r2SCAN gives Ba3Ga2(HPO3)6 (space group R-3) a 5p orbital population per Ba atom (occupied states) of 6.0, a VBM-referenced center of mass of the occupied Ba 5p partial DOS of -9.89 eV, a 4s orbital population per Ga atom (occupied states) of 0.5, a VBM-referenced center of mass of the occupied Ga 4s partial DOS of -7.38 eV, a 4p orbital population per Ga atom (occupied states) of 0.8 and a VBM-referenced center of mass of the occupied Ga 4p partial DOS of -5.14 eV.

r2SCAN shifted to the HSE06 gap gives In2AlCrSe6 (space group C2/c) a calculated excess of the optical onset over the energy gap of 0.18 eV, an energy at which direct absorption first reaches 10 per micrometre of 1.99 eV, a direct optical absorption coefficient α at λ = 589 nm of 11 per μm and a η_max of an ideal 0.5 μm thick solar cell (direct transitions only) of 27.2 %.